Within DFT (r2SCAN), Au migration by the vacancy mechanism in MoN in Pnma (on Mo's site, paired with a vacancy of Mo, axes b < c < a) (remark: this method missed its lab check; the perfect host can distort, which makes this less sure; a structure wasn't relaxed in its final electronic state) is found to have a Q at fixed vacancy concentration of 2.07 eV.
Within DFT (r2SCAN), a Ga atom (neighbours O at 1.83, 1.86, 1.87 and 1.88 Å; nearest metal Zn at 3.02 Å; 4.62 Å from the defect) at an O vacancy (charge +1; the missing O was bonded to 2 Ga and 1 Zn; nearest metals Ga at 1.9 Å, Zn at 2.5 Å, Zn at 2.9 Å, Ga at 3.2 Å and Ga at 3.5 Å) in amorphous oxide of Ga and Zn in the atomic ratio 2:1 (remark: not checked against measurements; a learned potential made the glass; this method's Ga and In couplings were 30 to 70% too small in two measured radicals; the isotropic part lacks core polarization; this form is never the stable one in HSE06) is found to have an isotropic component of the ⁶⁹Ga hyperfine coupling tensor of 261 MHz, a smallest-magnitude principal value of the ⁶⁹Ga hyperfine tensor of 253 MHz, a gallium-69 principal hyperfine parameter A of intermediate magnitude of 253 MHz and a gallium-69 principal hyperfine parameter A of largest magnitude of 275 MHz.
One He atom in amorphous CaMgSi$_{2}$O$_{6}$ network (most stable site in a single supercell, center 2.6 Å from the nearest unperturbed host atom, shortest guest–host distance d(He–O) = 2.65 Å) was studied in r2SCAN on r2SCAN+rVV10 geometries (remark: not checked against measurements; a learned potential made the glass), where its solution energy (relative to the free gas, negative if bound) equals 0.07 eV.
Within r2SCAN molecular dynamics, the recoil ejection of Ti from the surface of bare TiO$_{2}$(110) (rutile) (Ti atom 1.44 Å below the topmost atom, with 5 Ti-O bonds to the surface, 27.24 eV recoil along the outward surface normal, 1.15 nm² cell, 0 K, single trajectory) is found to have a Ti rise (t = 47.13 fs) of 3.56 Å, a Ti rise (t = 57.1 fs) of 4.01 Å, a Ti rise (t = 70.62 fs) of 4.54 Å and a Ti rise (t = 85.46 fs) of 5.08 Å.
One impact of a neutral 35 eV Ar atom on clean Cu(111) (normal incidence, aimed 0.1 Å from the topmost Cu atom, impact parameters 0.10 Å to top-layer Cu and 1.36 Å to Cu lying 2.1 Å below the top, slab temperature 0 K) was studied in r2SCAN molecular dynamics (remark: one trajectory, not a mean), where its kinetic energy of the remaining atoms at the end of the simulation (535 fs) equals 4.46 eV, its ΔE$_{pot}$(t$_{end}$ = 535 fs) equals 6.70 eV and its energy transferred to the surrounding solid, modelled by damping, over the full 535 fs trajectory equals 20.01 eV.
Within r2SCAN+rVV10//rev-vdW-DF2, BOC(CH$_{3}$)(CHC(CH$_{3}$)(O))* on Mo(111) (remark: the same calculation in rev-vdW-DF2 missed its lab check) is found to have a ΔE$_{form}$ (ref. BH$_{3}$(g), H$_{2}$O(g), CH$_{4}$(g), H$_{2}$(g)) of 1.54 eV.
An ordered monolayer of the alcohol C8H18O (R-OH → RO* + H*, R = octyl, H* on a surface anion) on bare α-Al2O3(1-102) was studied in BEEF-vdW on rev-vdW-DF2 geometries (remark: not checked against measurements; a small difference, which magnifies errors), where its differential reaction energy per molecule from 2.74 to 4.11 molecules/nm² (negative = favorable) equals -1.9 eV.
The band of the antisymmetric deformation of CH3 bonded to two Rh (the lower in wavenumber of 2 such; one mode per cell) at the reacting site before the step Me* + H* → CH4 (earlier: CH4 dissociates at a bond to H) on clean Rh(111) (cell covering 1.0 square nanometres) was studied in r2SCAN+rVV10 (remark: not checked against measurements), where its out-of-plane IR intensity per cell equals 0.0 km/mol.
Within DD-r2SCAN, a Tc substitutional on Al in AlN (μ$_{tot}$(q = -1) = 5 μB, μ$_{tot}$(q = -2) = 4 μB) (remark: such barriers missed their lab check, and real ones can be far lower) is found to have a classical barrier for electron capture at charge state -1 (configuration-coordinate diagram) of 0.01 eV and an activation barrier for capture of an electron at charge -1, Marcus model of 0.00 eV.
Tc at a substitutional site in Si (μ$_{tot}$(q = 0) = 1 μB, μ$_{tot}$(q = -1) = 0 μB) was studied in DD-r2SCAN (remark: such barriers missed their lab check, and real ones can be far lower), where its classical barrier for electron capture at charge state 0 (configuration-coordinate diagram) equals 1.51 eV, its activation barrier for capture of an electron at charge 0, Marcus model equals 1.60 eV and its hole capture barrier from Marcus theory (initial charge state -1) equals 0.54 eV.
A Cd substitutional on Ga next to a Cd substitutional on Ga in GaN (charge -1, spin 1/2, about Cs symmetry, nucleus: Cd with 4 N at 2.15 to 2.19 Å, part of the defect, 2.19 Å from the atom with the most spin, the lower in isotropic coupling's size of 2 such) was studied in hybrid DFT (HSE06) (remark: the isotropic part lacks core polarization), where its A$_{iso}$(¹¹¹Cd) equals 249 MHz and its b(¹¹¹Cd) [A∥ = a + 2b] equals -27.3 MHz.
Within rev-vdW-DF2, the reaction of adsorbed H$_{2}$ with adsorbed F to give adsorbed HF and adsorbed H on Ru(0001) pre-covered with 11.8 F atoms per nm² (1.02 nm² of surface per periodic cell) (remark: this method missed its lab check on clean surfaces' barriers; it binds differently on the clean surface) is found to have a ΔE$_{a}$,app (covered − clean), with gas-phase reference states of 1.60 eV.
Within r2SCAN ΔSCF, a N substitutional on O next to a Zr substitutional on Si in alpha-quartz SiO$_{2}$ (charge +1, atom: N with 1 O at 1.47 Å, 1 Si at 1.72 Å and 1 Zr at 2.06 Å, part of the defect) (remark: such values missed their lab check) is found to have a N 1s XPS chemical shift vs. N on the O site (q = -1) of 5.27 eV, a N 1s BE shift due to initial-state effects, relative to the N-on-O defect at q = -1 of 5.58 eV and a final-state contribution to the N 1s core-level shift relative to N on the O site in charge state -1 of -0.31 eV.
Within hybrid DFT (HSE06), a C substitutional on N next to a C substitutional on N in h-BN in P6$_{3}$/mmc (at the measured lattice, charge +1, spin 1/2, about C2v symmetry, nucleus: B with 2 N at 1.42 to 1.44 Å and 1 C at 1.54 Å, 1.54 Å from the atom with the most spin, mean of 2 alike) (remark: in a test radical the isotropic part was over 25% off the all-electron value) is found to have a ¹¹B isotropic HFCC of -11.8 MHz and an A$_{dip}$(¹¹B) (A∥ = A$_{iso}$ + 2A_dip) of 0.64 MHz.
Within PBEsol on HSE06 geometries, Y on Zr's site next to Y on Zr's site in ZrSiO4 in I41/amd (charge -1, spin 1/2, about Cs symmetry, nucleus: O with 1 Si at 1.61 Å, 1 Y at 2.23 Å and 1 Zr at 2.23 Å, 2.97 Å from the atom with the most spin, mean of 2 alike) (remark: the sign means little, as η is near 1) is found to have a ¹⁷O C$_{Q}$ of -2.20 MHz.
the reaction TaCpN* → Ta(Cp)* + N* on N-terminated ε-TaN(10-11) was studied in rev-vdW-DF2 (remark: the saddle has no imaginary mode on a rigid slab), where its transition-state Ta–N bond length for the bond being broken equals 3.50 Å, its total net Bader charge of the adsorbed species in the TS geometry equals -0.62 e and its ZPVE correction to the forward barrier height equals -0.03 eV.
Within transition-state theory with Eckart tunneling on ωB97M-V//ωB97X-D3(BJ), the formation of B(CH$_{2}$)(CH$_{3}$)$_{2}$ and CHF$_{3}$ from B(CH$_{3}$)$_{3}$ and CF$_{3}$ via gas-phase abstraction is found to have a log10 of the fraction of collisions leading to reaction at 100 °C (high-pressure limit) of -7.6, a log10 of the fraction of collisions leading to reaction at 200 °C (high-pressure limit) of -7.1, a log10 of the fraction of collisions leading to reaction at 300 °C (high-pressure limit) of -6.7 and a log10 of the fraction of collisions leading to reaction at 400 °C (high-pressure limit) of -6.3.
Within HSE06 on r2SCAN geometries, an O atom (bonded to 3 Ga and 1 Zn; 3.25 Å from the defect) at an O vacancy holding two H (charge +2; as one H on metal and a hydroxyl; the missing O was bonded to 3 Ga; nearest metals Ga at 1.9 Å, Ga at 2.0 Å, Ga at 2.1 Å, Zn at 3.0 Å and Ga at 3.1 Å) in amorphous oxide of Ga and Zn in the atomic ratio 5:1 (remark: such values missed their lab check; a learned potential made the glass) is found to have a ¹⁷O C_Q of 2.94 MHz.
A Ge substitutional on Zr next to a Ti substitutional on Zr in monoclinic ZrO$_{2}$ (charge +1, spin 1/2, about C1 symmetry, nucleus: Ge with 5 O at 1.86 to 1.97 Å, part of the defect, 2.82 Å from the atom with the most spin) was studied in r2SCAN on HSE06 geometries (remark: a lower, rearranged state exists; the isotropic part lacks core polarization), where its isotropic ⁷³Ge hyperfine constant equals 4.87 MHz and its ⁷³Ge anisotropic hf coupling A$_{aniso}$ (A∥ = A$_{iso}$ + 2A_aniso) equals 0.17 MHz.
Within HSE06 on r2SCAN geometries, silicon-doped c-BN (F-43m) (Si on 6.25% of N sites, 5.3×10²¹ Si atoms per cm³) (without spin-orbit coupling, r2SCAN cell size and shape kept as before doping, periodically spaced neutral dopants, local point group -43m) (remark: not checked against measurements; another form is close in energy, and other methods may prefer it; unreliable, as the coarse k-mesh may polarize the carriers falsely; its carriers are neither clearly free nor bound) is found to have a magnetic moment per impurity atom of 1 μ_B, a magnetisation projected onto the Si atom of 0.22 μ_B and a contribution of Si's neighbours to the magnetic moment of 0.27 μ_B.
A Fe substitutional on Hf in HfSiO$_{4}$ in I4$_{1}$/amd (minimum-energy configuration at every charge state) was studied in hybrid DFT (HSE06) (remark: the supercell may bias an open shell's anisotropy; not checked against measurements), where its formation enthalpy change ΔH$_{f}$ of the defect (q = -2, E$_{F}$ = E$_{VBM}$) at -1.5% hydrostatic volumetric strain equals 92 meV, its formation enthalpy change ΔH$_{f}$ of the defect (q = -2, E$_{F}$ = E$_{VBM}$) at +1.5% hydrostatic volumetric strain equals -110 meV, its E$_{form}$(ε$_{biax}$ = -2%) − E$_{form}$(ε$_{biax}$ = 0), (001) plane, q = -2, E$_{F}$ = E$_{V}$ equals 46 meV, its E$_{form}$(ε$_{biax}$ = +2%) − E$_{form}$(ε$_{biax}$ = 0), (001) plane, q = -2, E$_{F}$ = E$_{V}$ equals -172 meV, its E$_{form}$(ε = -1%) − E$_{form}$(ε = 0), uniaxial σ ∥ [100], q = -2, E$_{F}$ = E$_{V}$, lowest-energy orientation equals 15 meV and its E$_{form}$(ε = +1%) − E$_{form}$(ε = 0), uniaxial σ ∥ [100], q = -2, E$_{F}$ = E$_{V}$, lowest-energy orientation equals -34 meV.
The (10-11) surface plane of Sc in P6$_{3}$/mmc (slab t = 17.6 Å, (1×1) relaxed, layer spacing at cut d = 2.10 Å) was studied in DFT (r2SCAN) (remark: a lower, probably false magnetic state was set aside), where its work function equals 3.41 eV. Experiment gives Sc (phase not stated) a work function of 3.5 eV (polycrystal, preferred literature value).
Within DD-r2SCAN, W at an interstitial site in GaAs (μ$_{tot}$(q = +2) = 2 μB, μ$_{tot}$(q = +1) = 1 μB) (remark: such values missed their lab check) is found to have an E$_{em}$ for electron capture at q = +2 (vertical, if radiative) of 0.72 eV, a vertical absorption energy for exciting an electron from the defect at charge +1 to the conduction band of 1.06 eV, a vertical emission energy for radiative capture of a hole by the defect in charge state +1 of 0.29 eV and a vertical photoionization energy for hole emission from charge state +2 of 0.63 eV.
a free-standing (001) film of 6 cation layers cut from antipolar orthorhombic (Pbca) HfO2 (indexed on a 10.0 × 5.2 × 5.0 Å cell, bare, doped with 1 La for Hf and 1 interstitial H per 52 Å² cell, dopants in the middle layers) was studied in one-shot HSE06 on r2SCAN+rVV10 orbitals and geometries (remark: not checked against measurements; the k-mesh can miss a band edge), where its ionisation energy I measured to the upper of the slab's two vacuum levels equals 7.84 eV, its ionisation energy on the lower-vacuum-level side equals 6.87 eV, its EA (higher-vacuum-level surface) equals 2.78 eV, its electron affinity E$_{ea}$ of the termination with the lower vacuum energy equals 1.81 eV and its theoretical VBM–CBM gap (counting any surface states) equals 5.06 eV.